Computed values

| crystal | symmetry | method | energy relative to the rocksalt structure [meV/atom] |
|---|---|---|---|
| B2 LiI | - | DFT (PBEsol) | 273.3 |
| wurtzite MgSe | - | revTPSS | 47.20 |
| ZnO | F-43m, no. 216 | DFT-LDA | -113.4 |